| Crystal | Symmetry | System | Method | Remark | κ_lat at room temperature with defect-induced IFC changes alone (defect mass set to zero) [W m⁻¹ K⁻¹] |
|---|---|---|---|---|---|
| 4H-SiC | No. 186 | As in an interstitial position (Asᵢ), 4H, charge state 0, 1 unpaired spin, N_d = 1×10²⁰ cm⁻³, directionally averaged | r2SCAN + T-matrix and Boltzmann transport | this method missed its lab check; leaves out scattering by the defect's spin or reorientation | 197 |